Computed values

SevenNet-0 (machine-learned potential) run on PdAuSn8 (C222), (010) surface, 11.6 Å film finished: surface energy = 0.18 J/m²
DFT-PBE run on Mg2SnZn3S3Se3 (P31m), (10-10) surface, 18.1 Å film finished: surface energy = 0.19 J/m²
DFT-PBEsol run on HfTiGe2Si2 (C2, #5), (100) slab, 8.7 Å thick film finished: surface energy = 1.73 J/m²
DFT-PBEsol run on trigonal dititanium carbide (R-3m, #166), (11-20) slab, 4.6 Å thick film (remark: doubtful: it includes the strain energy of another functional's geometry) finished: surface energy = 3.27 J/m²
r2SCAN+rVV10 run on tantalum niobium carbide TaNb2C3 (P-3m1, #164), (10-10) slab, 10.9 Å thick film (remark: doubtful: it includes the strain energy of another functional's geometry) finished: surface energy = 3.61 J/m²
DFT-PBE run on tungsten molybdenum silicide WMo2Si6 (C222, #21), (001) slab, 13.2 Å thick film (remark: doubtful: it includes the strain energy of another functional's geometry) finished: surface energy = 1.93 J/m²
DFT-PBE run on titanium vanadium carbide TiVC2 (R-3m, #166), (10-10) slab, 4.3 Å thick film finished: surface energy = 3.80 J/m²
DFT-PBE run on Sc3InN4 (P4/mmm), (110) surface, 6.8 Å film finished: surface energy = 1.02 J/m²
DFT-PBEsol run on intermetallic La2Ni2In (P4/mbm, #127), (100) slab, 7.5 Å thick film finished: surface energy = 1.19 J/m²
DFT-PBE run on InAl2As3 (P3m1), (11-20) surface, 4.1 Å film (remark: doubtful: it includes the strain energy of another functional's geometry) finished: surface energy = 0.47 J/m²
PET-MAD-S 1.6 (machine-learned potential) run on LaAu3 (P63/mmc), (0001) surface, 4.7 Å film finished: surface energy = 0.99 J/m²
MACE-MPA-0 (machine-learned potential) run on Sc2GaAlN4 (P4/mmm), (110) surface, 4.3 Å film finished: surface energy = 0.89 J/m²
DFT (r2SCAN) run on Cu3AlIn2O6 (C2/m), (010) surface, 9.5 Å film (remark: doubtful: it includes the strain energy of another functional's geometry) finished: surface energy = 1.21 J/m²
PBE+D3 run on chalcopyrite silver indium diselenide, (110) slab, 4.3 Å thick film (remark: doubtful: it includes the strain energy of another functional's geometry) finished: surface energy = 0.47 J/m²
DFT-PBE run on HfZrCN (R3m), (11-20) surface, 8.2 Å film finished: surface energy = 3.01 J/m²
DFT (r2SCAN) run on IrPd2NiSi2 (P3m1), (11-20) surface, 7.9 Å film (remark: doubtful: it includes the strain energy of another functional's geometry) finished: surface energy = 1.82 J/m²
DFT-PBE run on BaSrZn2O2S2 (Amm2, #38), (010) slab, 7.7 Å thick film (remark: doubtful: it includes the strain energy of another functional's geometry) finished: surface energy = 0.85 J/m²
SCAN run on Al6SbAs5 (P31m), (10-10) surface, 12.2 Å film (remark: doubtful: it includes the strain energy of another functional's geometry) finished: surface energy = 0.78 J/m²
DFT-PBEsol run on intermetallic Ta6Mo (C2/m, #12), (001) slab, 7.2 Å thick film finished: surface energy = 3.08 J/m²
AM05 run on B2 RuAl (Pm-3m), (110) surface, 10.5 Å film finished: surface energy = 2.65 J/m²
DFT-PBE run on wurtzite cadmium selenide, (10-10) slab, 7.6 Å thick film finished: surface energy = 0.23 J/m²
SevenNet-l3i5+D3(BJ) (machine-learned potential) run on lithium beryllium phosphide LiBeP (P4/nmm, #129), (100) slab, 7.2 Å thick film finished: surface energy = 1.16 J/m²
DFT-PBE run on intermetallic Ca2GaSn (Amm2, #38), (010) slab, 6.8 Å thick film (remark: doubtful: it includes the strain energy of another functional's geometry) finished: surface energy = 0.84 J/m²
DFT-PBEsol run on CaH2 (calcium hydride) (Fm-3m, #225), (110) slab, 11.4 Å thick film finished: surface energy = 0.64 J/m²
PET-OMat-S (machine-learned potential) run on yttrium thallium germanide YTlGe (Cmcm, #63), (010) slab, 20.7 Å thick film finished: surface energy = 0.90 J/m²
MACE-MPA-0 (machine-learned potential) run on CuV2O6 (copper metavanadate) (P-1, #2), (100) slab, 6.9 Å thick film finished: surface energy = 0.30 J/m²
DFT (LDA) run on intermetallic Co3Pd (Imm2, #44), (100) slab, 5.1 Å thick film (remark: doubtful: it includes the strain energy of another functional's geometry) finished: surface energy = 3.01 J/m²
DFT-PBE run on TaGe2 (P6222), (0001) surface, 11.2 Å film (remark: doubtful: it includes the strain energy of another functional's geometry) finished: surface energy = 1.66 J/m²
PBE+D4 run on calcium gallium antimonide Ca2GaSb (Amm2, #38), (010) slab, 6.9 Å thick film (remark: doubtful: it includes the strain energy of another functional's geometry) finished: surface energy = 0.85 J/m²
DFT-PBEsol run on NiGe (Pmmn), (010) surface, 6.7 Å film (remark: doubtful: it includes the strain energy of another functional's geometry) finished: surface energy = 1.43 J/m²
DFT-PBEsol run on AlN (aluminum nitride) (Fm-3m, #225), (110) slab, 15.7 Å thick film finished: surface energy = 3.42 J/m²
EAM (force field) run on Fe (iron) (Fm-3m, #225), (111) slab, 15.7 Å thick film finished: surface energy = 2.16 J/m² [experimental value: Fe (α (bcc), Im-3m): mean surface energy = 2.2 J/m²]